r2SCAN run on (100)-oriented PReRu surface (#62) finished: electron work function = 4.88 eV
r²SCAN+rVV10 run on (010)-oriented CuPS surface (#62) finished: electron work function = 5.30 eV
r2SCAN run on BaAl3 (Cmcm), (131) surface finished: electron work function = 3.45 eV
r2SCAN run on Bi3O3S (R-3), (11-26) surface finished: electron work function = 3.27 eV
r2SCAN run on (111)-oriented H7Mg6Pt5 surface (#12) finished: electron work function = 3.86 eV
r²SCAN+rVV10 run on Sb2Te (P-3m1), (10-14) surface finished: electron work function = 4.36 eV
r2SCAN run on (10-11)-oriented niobium digermanide surface (#180) finished: electron work function = 4.56 eV
r2SCAN run on (211)-oriented Al2NZr6 surface (#225) finished: electron work function = 3.64 eV
r2SCAN run on (110)-oriented B6MoRe2 surface (#63) finished: electron work function = 4.55 eV
r2SCAN run on (111)-oriented CRu3V surface (#221) finished: electron work function = 5.13 eV
r²SCAN+rVV10 run on (110)-oriented Al6Si2Zn surface (#12) finished: electron work function = 4.33 eV
r2SCAN run on (31-1)-oriented C3Tc2Ti2 surface (#12) finished: electron work function = 4.05 eV
r2SCAN run on Sc2MoB5 (Cmcm), (170) surface finished: electron work function = 3.80 eV
r²SCAN+rVV10 run on SnSb2 (P4/mmm), (201) surface finished: electron work function = 4.26 eV
r2SCAN run on (100)-oriented MoSi3Tc4 surface (#63) finished: electron work function = 4.86 eV
r2SCAN run on (100)-oriented Si3Tc4V surface (#140) finished: electron work function = 4.56 eV